{"compound": "Mn₂Pd₉Br", "space_group": "P4̄m2", "method": "r²SCAN", "density [g/cm³]": 9.70, "energy above competing phases [meV/atom]": 98, "cohesive energy [eV/atom]": 3.98, "states at Fermi level [per eV per atom]": 0.77}
{"compound": "Ni₂TiTe₂", "space_group": "Pnma", "method": "r²SCAN", "volume [Å³/atom]": 20.2}